Calculated properties

When thermal ALD growth of Mo on the Mo(111) surface by alternating Mo(η6-C6H5Et)2 and N2H4 pulses (doses: 10 Pa for 2 s then 100 Pa for 10 s, with 5 s purges, PhEt: ethylbenzene) is calculated with a mean-field microkinetic model on optB88-vdW//rev-vdW-DF2 (worse than guessing on published processes) (remark: this model missed its lab check; the precursor already loosens a ligand as it lands; the model has no sink for the precursor's carbon, so any that stays limits growth; saturation is unsure, as dense layers rebuild the surface; no growth of Mo, with solid C favoured; that may be false, as this functional puts deposition too far uphill), the net Mo atom uptake per ALD cycle at 300 °C is 0.00 atoms/nm².

We ran a mean-field microkinetic model on r2SCAN+rVV10//rev-vdW-DF2 (worse than guessing on published processes) on AB-type thermal ALD of MoSi2 on silicon-terminated hexagonal MoSi2(10-11) (A = MoI4, B = SiH2I2) (doses: 10 Pa for 2 s then 100 Pa for 10 s, with 5 s purges) (remark: this model missed its lab check; growth from the precursor alone may be false; saturation is unsure, as dense layers rebuild the surface; self-limited growth, off the film's composition) and found that its net Mo atom uptake per ALD cycle at 200 °C is 1.2 atoms/nm² and its net Si atom uptake per ALD cycle at 200 °C is 0.73 atoms/nm².